DFT results

| Compound | Space group | Case | Functional | Remark | Result |
|---|---|---|---|---|---|
| the reaction CCHCHCHC(C)CHC* → CCHC(C)CHCHCC* + H* on Ru(0001) precovered with 3.9 O per nm² | - | 1.02 nm² cell | RPBE//rev-vdW-DF2 | the layer rearranges into a higher form than its reference, and a lower one may exist | reverse activation barrier from the separately adsorbed products 0.74 eV |
| gaseous HfH2 | - | name: hafnium dihydride | CCSD(T)//ωB97X-D3(BJ) | not checked against measurements | vertical ionization energy 7.30 eV; adiabatic ionization energy 7.08 eV; vertical electron affinity 0.56 eV; adiabatic electron affinity 0.67 eV; anion vertical detachment energy 0.75 eV |
| a-InGaZnO₄ with an OH site density of 6.9 sites/nm² | - | reaction OH* + BuSH → SBu* + H2O (BuSH = butanethiol), 1.16 nm² cell | rev-vdW-DF2//r2SCAN+rVV10 | not checked against measurements; one patch of a glass that a learned potential made; the slab has a lower form | reaction energy (from the separated reactants to the adsorbed products) -0.57 eV; reaction energy (from the separated reactants to the separated products) -0.43 eV; desorption energy of the gaseous product 0.14 eV |
| disordered RuO2 layer on Ru(0001), with 3.8 OH per nm² (a model of ruthenium's native oxide) | - | H2 adsorbed, 1.57 nm² cell | r2SCAN+rVV10 | not checked against measurements; one patch of a glass that a learned potential made | molecular adsorption energy (negative if bound) -0.27 eV |
| Se substituting for Hf in free-standing monolayer 1T-HfSe₂ | - | - | rev-vdW-DF2 | - | most stable charge with Fermi level in mid gap 0.00 e |
| tetragonal Cd1 Pd1 | P4/mmm | - | RPBE + Boltzmann transport with electron-phonon scattering | the same calculation in r2SCAN missed its lab check on Hall coefficients for a constant mean free path; the functionals disagree on the Hall coefficient's sign | ordinary weak-field Hall coefficient at 295 K (negative if electron-like) (field along a) -0.522 ×10⁻¹⁰ m³/C; ordinary weak-field Hall coefficient at 295 K (negative if electron-like) (field along c) 0.623 ×10⁻¹⁰ m³/C; ordinary weak-field Hall coefficient at 295 K (negative if electron-like) (averaged over directions) -0.140 ×10⁻¹⁰ m³/C; phonon-limited Hall mobility at 295 K (from the means over directions) 3.7 cm²/(V s) |
| zinc-blende GeSi | F-43m | Mn on Si's site, ordered model, neutral, 3 unpaired electrons, 1e20 defects/cm³ | HSE06 (partly with r2SCAN force constants) + T-matrix and Boltzmann transport | the same calculation in r2SCAN missed its lab check; leaves out scattering by the defect's spin or reorientation; rough, as its electronic state depends on the k-points; the real, disordered material conducts heat much less well | reduction of the lattice thermal conductivity at 300 K 77 %; added thermal resistivity at 300 K 25 m K/kW |
| the reaction HfCpN* → HfN* + (Cp)* on Hf/N-terminated HfN(100) | - | - | RPBE//rev-vdW-DF2 | this method puts whole depositions too far uphill; the program warned about an electronic state | reaction energy (each species adsorbed separately) 0.77 eV |